Calculated properties

Compound; Space group; Case; Theory; Remark; Result; measured
Sr2Li3NaSe4; Cm; -; GGA-PBEsol; -; "lowest optical phonon at the zone centre (negative if imaginary) 71.04 cm⁻¹; mean electronic relative permittivity 4.791; long-wavelength refractive index (mean over directions) 2.189"; -
face-centered cubic Pd; -; -0.75% biaxial strain in the (111) plane; r²SCAN; -; phonon-limited resistivity at 300 K 9.1 μΩ cm; unstrained Pd (Fm-3m): resistivity = 11 μΩ cm (bulk value)
Ba3Sc4O9; R-3m; on the lattice of Ba3Lu4O9; HSE; -; calculated band gap 4.63 eV; -
Si4C3Ge; Pmm2; -; r²SCAN; doubtful: the k-mesh, or the interpolation on it, may be too coarse; longest distance from Ge to its first shell of neighbours 2.335 Å; -